Simulation summary

| Formula | Case | Theory | Remark | log10 of the reverse rate coefficient in s⁻¹ per surface site at 300 °C, for unit coverages of the reacting species |
|---|---|---|---|---|
| SiI3N(C(CH3)(NCH3))(CH3)(ads) → Me-amd(ads) + SiI3(ads) on NiSi(010) with Ni/Si termination (axes b < a < c) | Me-amd: N,N'-dimethylacetamidinate | harmonic transition-state theory on rev-vdW-DF2 | this method missed its lab check on barriers; an adsorbate has partly split; the path may rise further; only an estimate, as no saddle converged; further bonds break past the saddle | -7.8 |
| elementary step SiH3OC(CH3)(CHC(CH3)(O))* → SiH2OC(CH3)(CHC(CH3)(O))* + H* over the Rh(100) slab | - | harmonic transition-state theory on optB88-vdW//rev-vdW-DF2 | the same calculation in rev-vdW-DF2 missed its lab check on barriers; it probably has a faster way to split; no saddle, as the path falls straight to the products; a reactant or product has no intact minimum; further bonds break past the saddle | -7.2 |
| reaction Ru(C6H6)(chd)* → Ru(cyclo[CCHCHCHCHCH])(chd)* + H* on Ru(0001) | chd: 1,3-cyclohexadiene | harmonic transition-state theory on rev-vdW-DF2 | this method missed its lab check on barriers; an adsorbate's ring lies on the surface, and has nearly left its metal | -14.5 |